V_O defect in amorphous In-Ga-Zn oxide, In/Ga/Zn = 1/3/2, over 32 sampled electron-trap-capable sites, EC − EF = 0 eV / DD-PBE0 (remark: a learned potential made the glass; not checked against measurements) / sites stable in the +2 charge state, as a share of all sites: 3 %
O vacancy in amorphous Ga–Zn–O with a cation ratio Ga:Zn of 1:1, over 32 sampled electron-trap-capable sites, EC − EF = 0 eV / hybrid DFT (HSE06) (remark: a learned potential made the glass; not checked against measurements) / sites stable in the +2 charge state, as a share of all sites: 19 %
an O vacancy in amorphous In-Ga-Sn oxide (In:Ga:Sn = 4:1:1), 22 sampled sites that can trap electrons, Fermi level at the conduction band minimum / HISS (remark: a learned potential made the glass; not checked against measurements) / sites stable in the +2 charge state, as a share of all sites: 77 % / sites stable in the 0 charge state, as a share of all sites: 23 %